Calculations on Sr4Sb2Te (I-42d) (light: 638, lifetime: 1, gap: HSE06, bands: semilocal, shift: -0.15) with a photovoltaic cell's simulation (drift-diffusion from r2SCAN+rVV10 and HSE06, with an input set by hand) (remark: with an input set by hand) yield a cell efficiency under the laser at 638 nm of 45.7 %, an open-circuit voltage under the laser at 638 nm of 1.14 V, a short-circuit current per watt under the laser at 638 nm of 502 mA/W and a fill factor under the laser at 638 nm of 80 %. Calculations on Ca2PbTe3 (Immm) (light: 638, lifetime: 1, gap: G0W0, bands: semilocal) with a photovoltaic cell's simulation (drift-diffusion, with G0W0's gap and AMSET on r2SCAN's bands) yield a cell efficiency under the laser at 638 nm of 0.00 %. Calculations on CuGa3P2S2 (P-4m2) (light: 638, lifetime: 1, gap: HSE06, bands: semilocal) with a photovoltaic cell's simulation (drift-diffusion, with HSE06's gap and AMSET on r2SCAN's bands) yield a cell efficiency under the laser at 638 nm of 46.0 %, an open-circuit voltage under the laser at 638 nm of 1.39 V, a short-circuit current per watt under the laser at 638 nm of 442 mA/W and a fill factor under the laser at 638 nm of 75 %.